Calculated properties

Within ωB97M-V//ωB97X-D3(BJ), gaseous MgH(NEt2) (name: (diethylamido)hydridomagnesium) is found to have an E(cation//cation) − E(cation//neutral) of -0.24 eV.

gaseous Pt(OH)(acac) (name: (acetylacetonato)(hydroxo)platinum) was studied in ωB97M-V//ωB97X-D3(BJ), where its E(cation//cation) − E(cation//neutral) equals -0.50 eV and its E(anion, optimized) − E(anion, neutral geometry) equals -0.57 eV.